DFT results

According to MACE-MPA-0+D3(BJ) (machine-learned potential), rhombohedral tetraarsenic triselenide (space group R-3m) has an elastic stiffness c44 of 31.45 GPa and a Poisson's ratio (Hill) of 0.300.